Calculated properties

crystal; space group; theory; remark; result
Ba3PtSe2; Immm; r2SCAN+rVV10; -; "stiffness coefficient c11 69.4 GPa; stiffness coefficient c12 13.8 GPa; stiffness coefficient c13 39.7 GPa; stiffness coefficient c22 94.5 GPa; stiffness coefficient c23 13.9 GPa; stiffness coefficient c33 69.2 GPa"
Cu2InGaS4; I-4; DFT (r2SCAN); -; "stiffness coefficient c11 104 GPa; stiffness coefficient c12 64.8 GPa; stiffness coefficient c13 66.7 GPa; stiffness coefficient c33 107 GPa; stiffness coefficient c44 45.4 GPa; stiffness coefficient c66 44.7 GPa"
TeSO5; P-1; r2SCAN+rVV10; -; "stiffness coefficient c24 2.1 GPa; stiffness coefficient c25 -10.0 GPa; stiffness coefficient c26 9.9 GPa; stiffness coefficient c34 9.7 GPa; stiffness coefficient c35 -16.1 GPa; stiffness coefficient c36 -0.1 GPa"
CaSc5Pt6; Cmmm; DFT (r2SCAN); -; "stiffness coefficient c44 34.2 GPa; stiffness coefficient c55 53.4 GPa; stiffness coefficient c66 31.6 GPa"
K3GdBr3Cl3; R3; r2SCAN+rVV10; -; stiffness coefficient c15 -1.0 GPa
CaHfTeO6; P-31c; DFT (r2SCAN); -; "stiffness coefficient c11 251 GPa; stiffness coefficient c12 121 GPa; stiffness coefficient c13 56.4 GPa; stiffness coefficient c33 106 GPa; stiffness coefficient c44 45.4 GPa; stiffness coefficient c15 9.4 GPa"
BaLaAsO; Pmc2_1; r2SCAN+rVV10; elastically unstable; "stiffness coefficient c44 15.3 GPa; stiffness coefficient c55 22.9 GPa; stiffness coefficient c66 -12.5 GPa"
Sn6PTe3S2; C2/m; r2SCAN+rVV10; -; "stiffness coefficient c44 40.4 GPa; stiffness coefficient c55 42.0 GPa; stiffness coefficient c66 25.4 GPa; stiffness coefficient c15 -18.0 GPa; stiffness coefficient c25 16.7 GPa; stiffness coefficient c35 -1.1 GPa"